zinc-blende ZnSe, H–Li defect pair (H$_{i}$–Li$_{Zn}$), charge 0, C3v symmetry, local vibrational mode: the highest of 3, mainly a stretch of Se-H
functional: r2SCAN meta-GGA
remark: the cell may be too small
ν$_{anh}$(0→1) of the uncoupled mode: 2288 cm⁻¹
anharmonic first-overtone frequency: 4476 cm⁻¹
anharmonic fundamental wavenumber with deuterium substituted for hydrogen: 1648 cm⁻¹
anharmonicity-corrected H/D isotopic wavenumber ratio: 1.388
anharmonic frequency shift relative to the harmonic value: -4.3 %